Al2Cu, (110)-oriented film, with a thickness of about 12 Å
functional: MS2
density of states within about 0.2 eV of the Fermi level: 0.337 states/eV per atom

B2 CoFe (Pm-3m), (110) surface, 5.9 Å film
functional: GGA-PBEsol
density of states within about 0.2 eV of the Fermi level: 0.730 states/eV per atom
spin polarisation near the Fermi level: -60.82 %
largest spin moment on one atom: 2.833 μB

WMoGeSi3 (Amm2), (010) surface plane, 4.6 Å slab
functional: RPBE
density of states within about 0.2 eV of the Fermi level: 0.619 states/eV per atom

ε-Cu3Sn (Pmmn), (100) surface, 4.2 Å film
functional: PW91
density of states within about 0.2 eV of the Fermi level: 0.496 states/eV per atom

TaWC2 (C2/m), (010) surface plane, 6.2 Å slab
functional: GGA-PBE
density of states within about 0.2 eV of the Fermi level: 0.517 states/eV per atom

hcp Ti, (0001) surface plane, 4.6 Å slab
functional: GGA-PBE
density of states within about 0.2 eV of the Fermi level: 2.068 states/eV per atom

MnP-type FeP, (100) surface plane, 10.2 Å slab
functional: AM05
remark: not the ground state
density of states within about 0.2 eV of the Fermi level: 0.783 states/eV per atom
spin polarisation near the Fermi level: -22.95 %
largest spin moment on one atom: 1.143 μB

eta-AuSn4 (Ccce), (001) surface plane, 9.8 Å slab
functional: GGA-PBEsol
density of states within about 0.2 eV of the Fermi level: 0.449 states/eV per atom

PtAs2 (P-3m1), (10-11) surface plane, 15.7 Å slab
functional: r²SCAN
density of states within about 0.2 eV of the Fermi level: 0.433 states/eV per atom

TiMoSi4 (F222), (110) surface plane, 8.2 Å slab
functional: GGA-PBE
density of states within about 0.2 eV of the Fermi level: 0.511 states/eV per atom

Fe3Co2 (Fmmm), (010) surface, 5.9 Å film
functional: r²SCAN
density of states within about 0.2 eV of the Fermi level: 0.734 states/eV per atom
spin polarisation near the Fermi level: -64.07 %
largest spin moment on one atom: 2.918 μB

Mn3Sn (P6_3/mmc)
functional: LDA
remark: doubtful
density of states within about 0.2 eV of the Fermi level: 0.992 states/eV per atom
spin polarisation near the Fermi level: 3.05 %

Ta2PdS6 (C2/m), 2D sheet, 1 ML
functional: PBE+D3(BJ)
remark: doubtful: the k-mesh, or the interpolation on it, may be too coarse
density of states within about 0.2 eV of the Fermi level: 0.153 states/eV per atom

PdBiSb (P-1), (001) surface, 19.0 Å film
functional: GGA-PBE
density of states within about 0.2 eV of the Fermi level: 0.516 states/eV per atom

ordered Ta0.5Nb0.5N (P-3m1)
functional: GGA-PBEsol
density of states within about 0.2 eV of the Fermi level: 0.274 states/eV per atom

W5Mo2 (C2/m)
functional: optB88-vdW
density of states within about 0.2 eV of the Fermi level: 0.528 states/eV per atom

CuSe, (110) film, about 8 Å thick, with Te for the outermost Se
functional: GGA-PBEsol
density of states within about 0.2 eV of the Fermi level: 1.049 states/eV per atom

NiCoS2 (P-3m1), (10-10) surface, 11.6 Å film
functional: GGA-PBE
density of states within about 0.2 eV of the Fermi level: 0.838 states/eV per atom

Ti2NP (R-3m), (11-20) surface, 7.9 Å film
functional: LDA
density of states within about 0.2 eV of the Fermi level: 0.556 states/eV per atom

MnCo2Au (Pmm2), (110) surface plane, 4.3 Å slab
functional: GGA-PBE
density of states within about 0.2 eV of the Fermi level: 0.955 states/eV per atom
spin polarisation near the Fermi level: -70.10 %
largest spin moment on one atom: 3.790 μB

Lu2Pd2In (P4/mbm), (100) surface, 3.8 Å film
functional: optB86b-vdW
remark: doubtful
density of states within about 0.2 eV of the Fermi level: 0.819 states/eV per atom

TiNb3C2N2 (P-6m2), (11-20) surface plane, 6.1 Å slab
functional: WC
density of states within about 0.2 eV of the Fermi level: 0.560 states/eV per atom

Ti5Nb (Cm), (010) surface, 4.3 Å film
functional: GGA-PBE
density of states within about 0.2 eV of the Fermi level: 1.843 states/eV per atom

orthorhombic TiNiSi, (010) surface plane, 3.6 Å slab
functional: GGA-PBE
density of states within about 0.2 eV of the Fermi level: 0.866 states/eV per atom

PdCrSb2 (P-3m1), (10-10) surface plane, 10.6 Å slab
functional: GGA-PBEsol
density of states within about 0.2 eV of the Fermi level: 0.559 states/eV per atom
spin polarisation near the Fermi level: 10.33 %
largest spin moment on one atom: 3.034 μB

Cr2GaC MAX phase, (10-10) surface plane, 9.8 Å slab
functional: GGA-PBEsol
density of states within about 0.2 eV of the Fermi level: 0.834 states/eV per atom
spin polarisation near the Fermi level: 15.97 %
largest spin moment on one atom: 1.882 μB

Ga2CO (P3m1), (11-20) surface plane, 8.3 Å slab
functional: GGA-PBE
remark: doubtful
density of states within about 0.2 eV of the Fermi level: 0.113 states/eV per atom

NiSi (Pmmn)
functional: optB88-vdW
density of states within about 0.2 eV of the Fermi level: 0.277 states/eV per atom
mean Fermi velocity: 5.893 10⁵ m/s

HfTiGe2Si2 (F222), (110) surface plane, 4.3 Å slab
functional: GGA-PBEsol
density of states within about 0.2 eV of the Fermi level: 0.518 states/eV per atom

AlCu, (110) film, about 14 Å thick, with Sn for the outermost Al
functional: LDA
density of states within about 0.2 eV of the Fermi level: 0.319 states/eV per atom

NiCu2Al (F-43m), (110) surface plane, 8.1 Å slab
functional: GGA-PBE
density of states within about 0.2 eV of the Fermi level: 0.410 states/eV per atom

FeTaSe4 (Cm), sheet, 2 layers
functional: PBE+D3(BJ)
remark: doubtful
density of states within about 0.2 eV of the Fermi level: 0.292 states/eV per atom